Computed values

At the harmonic transition-state theory on r2SCAN+rVV10//rev-vdW-DF2 level, the reaction Ti(N(CH3)2)2Cl2* → Ti(N(CH3)2)2Cl* + Cl* on Si-terminated C54-TiSi2(111) precovered with 7.3 CH3 per nm² (1.36 nm² cell) (remark: the same calculation in rev-vdW-DF2 missed its lab check on clean surfaces' barriers; the layer has a lower arrangement that the search missed; the surface itself rearranges; counts from the reactant's rearranged layer; the top may be too high, as its layer is in a higher form than the reactant's; may include a further rebuilding of the surface; may be too fast, as any rise to the separated fragments isn't counted) shows a log10 of the reaction probability per collision from the gas (300 °C, if the layer doesn't block it) of -18.2.

According to RPBE on rescaled rev-vdW-DF2 geometries, a substitutional rhodium impurity on a host site 0.8 Å below the stepped (101̄5) face of ruthenium (remark: the same calculation in rev-vdW-DF2 missed its lab check on pure metals) has a substitution energy (Rh taken from solid Rh, Ru returned to solid Ru) of -0.22 eV and a segregation energy (from the like site 3.9 Å deep, negative if this site is favored) of -0.21 eV.

At the RPBE on rescaled r2SCAN geometries level, a freestanding NW (wire axis ∥ [100], D = 1.48 nm) of HfSi₂ (Cmcm, #63) (periodic Hf₁₃Si₂₆ cell of 39 atoms, current parallel to the wire, at 300 K) (remark: not checked against measurements; partly reconstructed from the ideal cut) shows a ballistic conductance of 3.88 G₀, a ballistic conductance per cross-sectional area of 0.171 ×10¹⁵ S/m², a ratio to the bulk's ballistic conductance per area of 0.450 and a ratio to the bulk's conductivity (at the same constant relaxation time) of 0.199.

According to HSE06 ΔSCF on r2SCAN+rVV10 geometries, a Si atom (in SiH3; bonded to 3 H, and to O of the surface) of the adsorbed product of the step O-H* + SiH3(NiPr2) → O-SiH3* + HNiPr2 on OH-terminated α-Al₂O₃(0001) with terminal and bridging OH densities of 5.1 and 5.1 nm⁻², respectively (at a coverage of 0.73/nm²) (remark: not checked against measurements; the product may have lower forms) has a core-level Si 2p3/2 binding-energy shift (relative to Si bonded to 3 H and N in gaseous SiH3(NiPr2)) of 0.15 eV.

According to r2SCAN ΔSCF on HSE06 geometries, an Al atom (bonded to 3 N at 1.81 to 1.82 Å; 2.4 Å from the defect's centre; 0.8 Å into the Al0.25Ga0.75N from the interface at the N face (000-1) of GaN) at an N vacancy (charge +3; 1.6 Å into the Al0.25Ga0.75N from the interface at the N face (000-1) of GaN) in a stack of commensurately strained Al₀.₂₅Ga₀.₇₅N on (0001) GaN (remark: atoms' shifts narrowly missed their lab check; one small model of the interface; the alloy is an ordered stand-in; the frozen core made Al's shifts 12% off in test molecules) has a core-level Al 2p binding-energy shift (relative to the mean line inside the Al0.25Ga0.75N without the defect) of 1.64 eV.

According to r2SCAN+rVV10, the band of the C-H stretch of CH3 bonded to N (the lower in wavenumber of 2 such; 2 modes per cell) at the reacting site after the step SiMe3(NMe2) → SiMe3* + NMe2* on bare tungsten (110) substrate (slab model with a cell area of 1.1 nm²) (remark: not checked against measurements; the product may have lower forms) has an infrared intensity (per cell, field normal to the surface) of 5.6 km/mol.

According to HSE06 on r2SCAN geometries, an O atom (bonded to 3 In and 1 Zn; 3.40 Å from the defect) at interstitial H (charge -1; as a hydroxyl; nearest metals In at 2.6 Å, Zn at 2.6 Å, Zn at 2.6 Å, In at 2.7 Å and In at 2.8 Å) in amorphous In-Ga-Zn-O (In:Ga:Zn = 2:1:2) (remark: such values missed their lab check; a learned potential made the glass; it may ionize in a larger cell; metals trap two of the electrons, and in HSE06 such forms are almost never as stable as charge +1) has a quadrupole coupling C_Q of ¹⁷O of -3.75 MHz.

At the HISS level, the nitrogen-vacancy–chlorine complex near the interface of SiO₂-capped polar GaN (1.3 Å deep in GaN, interface 1, Ga-face (0001) GaN/SiO₂) (remark: one site in one model; the defect moves or rebonds away from this site; not checked against measurements) shows a binding energy (positive if bound) relative to a free Cl atom (charge +1 before and after) of 2.08 eV.

According to r2SCAN on r2SCAN+rVV10 geometries, a surface O atom (bonded to 4 La; 0.7 Å below the adsorbate-free surface's top heavy atom) beside reacted SiHMe3 (split into C3H9Si (on O) and H (on La)) on bare (0001)-oriented slab of hexagonal La₂O₃ (at a coverage of 0.83/nm²) (remark: other products may be lower) has a Bader charge of O (ground state) of -1.36 e.

At the r2SCAN level, an O atom (bonded to 1 Ga and 2 Zn; 3.42 Å from the defect) at an O vacancy holding two H (charge +2; as one H on metal and a hydroxyl; the missing O was bonded to 1 In, 1 Ga and 2 Zn; nearest metals Zn at 2.0 Å, Zn at 2.0 Å, In at 2.2 Å, Ga at 2.4 Å and Zn at 3.4 Å) in amorphous In-Ga-Zn-O (In:Ga:Zn = 1:1:2) (remark: not checked against measurements; a learned potential made the glass; without the cell's charged background, about 0.2 eV higher per unit of positive charge; with the core hole its sign may differ) shows an initial-state O 1s binding-energy shift (relative to its element's mean in the defect-free film) of -0.21 eV and an initial-state O 1s binding-energy shift (relative to the same atom without the defect) of 0.03 eV.

At the r2SCAN level, Zr on Hf's site next to interstitial Cu in monoclinic HfO2 (P21/c) (in its lowest form at each charge) (remark: not checked against measurements) shows a lowest principal value of the elastic dipole (positive if it expands the crystal) (charge +1, Fermi level at the valence band top) of 4.8 eV, a middle principal value of the elastic dipole (positive if it expands the crystal) (charge +1, Fermi level at the valence band top) of 7.9 eV and a highest principal value of the elastic dipole (positive if it expands the crystal) (charge +1, Fermi level at the valence band top) of 14.6 eV.

At the r2SCAN + one-dimensional multiphonon theory with HSE06 coupling level, C on N's site next to a vacancy of N in beta-Si3N4 (P63/m) (on the N site with 3 Si neighbours at a mean 1.73 Å and the N site with 3 Si neighbours at a mean 1.74 Å, net spin 0 μB at charge 0 and 1 μB at charge -1) (remark: other routes probably dominate; such values missed their lab check badly, and real capture can be far faster) shows a direct multiphonon capture cross-section at 300 K (hole capture at charge -1) of 5.1e-21 cm².

According to binary-encounter-Bethe (BEB) theory on G0W0 levels//ωB97X-D3(BJ), gaseous Co(CO)2(NO)(CNMe) (name: dicarbonyl(methyl isocyanide)(nitrosyl)cobalt) (remark: not checked against measurements; spin-contaminated) has a peak total electron-impact ionization cross section of 20.2 Å² and an electron energy at the peak of the ionization cross section of 94 eV.

According to optB88-vdW//rev-vdW-DF2, Ir(CH₂CHCH₂) adsorbed on Si-terminated IrSi(011) (axes b < a < c) with 15.3 Si per nm² adsorbed beforehand (periodic surface cell of 1.57 square nanometres) (remark: the same calculation in rev-vdW-DF2 missed its lab check on clean surfaces; the surface itself rearranges; an adsorbed state may be short-lived; the layer is metastable) has a formation energy (against Ir(s), CH4(g) and H2(g)) of 0.42 eV and a change in adsorption energy from the clean surface (positive if weaker) of -1.93 eV.

According to harmonic transition-state theory on optB88-vdW//rev-vdW-DF2, the reaction Co(tmeda)* → Co* + tmeda* on Si-terminated CoSi2(111) precovered with 2.7 Co per nm² (1.12 nm² cell, tmeda: tetramethylethylenediamine) (remark: the same calculation in rev-vdW-DF2 missed its lab check on clean surfaces' barriers; the barrier may be far too high, as the path may not begin at the reactant's lowest pose; the barrier may be far too high, as the top wasn't joined to the reactant; no saddle, as the path falls straight to the products) has a log10 of the forward rate constant in s⁻¹ (200 °C) of 3.5, a log10 of the forward rate constant in s⁻¹ (300 °C) of 5.2, a log10 of the forward rate constant in s⁻¹ (400 °C) of 6.4 and a log10 of the backward rate constant in s⁻¹ (300 °C, per site at unit coverages) of 5.6.

According to rev-vdW-DF2 with HSE06 band edges, Mn_Ti in ordered PbZr₀.₅Ti₀.₅O₃ (R3m, #160) (using elemental reference phases for the atomic chemical potentials) (remark: not checked against measurements) has a formation energy with Fermi level in mid gap of 4.22 eV and a most stable charge with Fermi level in mid gap of 0.00 e.